Calculated properties

CHg$_4$I$_4$ in I4/mmm by DFT-PBEsol -> formation energy 0.37 eV/atom
F$_3$FeNa in Cmcm, spins ferromagnetic by PW91 (remark: doubtful: it includes the strain energy of another functional's geometry) -> formation energy -2.43 eV/atom
Hf$_2$KS$_6$Y in Amm2 by WC (remark: doubtful: it includes the strain energy of another functional's geometry) -> formation energy -1.55 eV/atom
CdHgSe$_3$Zn in Imm2 by PET-OMat-S (machine-learned potential) -> formation energy -0.49 eV/atom
In4BSc3N8 in P3m1 by DFT-PBEsol -> formation energy -0.58 eV/atom
PtNi3Si4 in R3 by r2SCAN+rVV10 (remark: doubtful: it includes the strain energy of another functional's geometry) -> formation energy -0.34 eV/atom
In$_2$NP in R$\bar{3}$m by PET-OMAD-S (machine-learned potential) -> formation energy 0.21 eV/atom
Si4GeSn3 in P2 by TPSS (remark: doubtful: it includes the strain energy of another functional's geometry) -> formation energy 0.15 eV/atom